First-principles data

r2SCAN+rVV10 gives YNbN$_{2}$Br$_{2}$ (space group P2/c, #13) a magnetic moment of 0.0 μB per atom.